the study of a defect (r²SCAN, along one configuration coordinate) predicts that a vanadium dopant on a silicon site in 8H-SiC has a full width at half maximum of the defect emission at 300 K of 0.41 eV and a Huang-Rhys factor of the defect of 3.1.
r2SCAN gives a neutral Hf vacancy in HfMoSi (space group Pnma) a M_tot(with vacancy) − M_tot(pristine) of 0.00 μB.
PBE0 gives SrMnHf7O16 (space group P1) a calculated band-gap energy of 5.84 eV.
r²SCAN+rVV10 predicts that Ca2MgTeO6 (space group P21/c) has a bulk modulus B0 of 145 GPa.
LDA against the same mixture relaxed again predicts that monoclinic Nb6C5 (space group C2/m) (compare: mixture) has a formation energy with respect to competing phases (LDA) of -68 meV/atom.
r2SCAN gives Mn in dilute solid solution in Ta4SiC2 (space group Cmcm) a Mn solution enthalpy of -0.06 eV, a Mn dissolution enthalpy under solute-saturated conditions of 0.53 eV and a Mn solute misfit volume ΔV of -3.4 Å^3.
r2SCAN predicts that a (110)-oriented surface of Mn5Co24 (space group I-43m) has a meta-GGA (r2SCAN) adsorption energy for *H of -0.72 eV, a meta-GGA (r2SCAN) adsorption energy for *S of -2.32 eV and a r²SCAN adsorption energy difference ΔE_H* − ΔE_S* of 1.60 eV.
r²SCAN+D4 gives a (11-20)-oriented surface of ZrSeS (space group P3m1) a surface energy per unit area of 0.87 J/m^2.